PET-OMat-S (machine-learned potential) gives V_Ag× in ScPdAuAg intermetallic in #119 (32-atom supercell, referenced to the pure elements) a formation energy of 0.90 eV.
SCAN gives V_Sn× in SnCu₂S₂Se in #8 (36-atom supercell, referenced to the pure elements) (remark: doubtful: it includes the strain energy of another functional's geometry) a formation energy of 1.81 eV.
GGA-PBEsol gives V_As× (site 2 of 4) in indium aluminum arsenide InAl₃As₄ in #156 (32-atom supercell, referenced to the pure elements) a formation energy of 3.29 eV.
r²SCAN gives a neutral Al-on-Y antisite in YNi4Al in Cmmm (36-atom cell, from the pure elements) a formation energy of 1.80 eV.
r²SCAN predicts that Liᵢ× in tin germanide SnGe₅ in #186 (48-atom supercell, Ge-rich conditions) has a formation energy of -0.08 eV.
r²SCAN+SOC predicts that Pt_Nb× (site 2 of 6) in Nb₁₄RuPt intermetallic in #65 (32-atom supercell, referenced to the pure elements) has a formation energy of -1.66 eV.
r²SCAN gives V_Ti× in TiHf₂CN₂ in #164 (24-atom supercell, referenced to the pure elements) a formation energy of 3.29 eV.
HSE06 gives Pd_Y× (4-fold site) in Y₃Pd₂ intermetallic in #127 (30-atom supercell, Pd-rich conditions) (remark: doubtful: it includes the strain energy of another functional's geometry) a formation energy of -2.59 eV.
SevenNet-0 (machine-learned potential) gives V_In× (12-fold site) in Sr₂IrAuIn₄ intermetallic in #38 (32-atom supercell, referenced to the pure elements) a formation energy of 1.07 eV.
HSE06 predicts that V_Au× (site 5 of 7) in Au₁₂CuIn₃ intermetallic in #38 (32-atom supercell, referenced to the pure elements) (remark: doubtful: it includes the strain energy of another functional's geometry) has a formation energy of 0.34 eV.
MACE-MPA-0 (machine-learned potential) gives Clᵢ× in Cs₂SeF₂Cl₄ in #139 (36-atom supercell, referenced to the pure elements) a formation energy of 0.58 eV.
LDA predicts that Fᵢ× in titanium molybdenum telluride TiMo₃Te₈ in #25 (24-atom supercell, referenced to the pure elements) (remark: doubtful: it includes the strain energy of another functional's geometry) has a formation energy of -2.54 eV.